First-principles data

Formula, Symmetry, Functional, DOS(E_F) [per eV per atom]
Y-Al compound Y5Al3, P63/mcm, r2SCAN meta-GGA, 1.20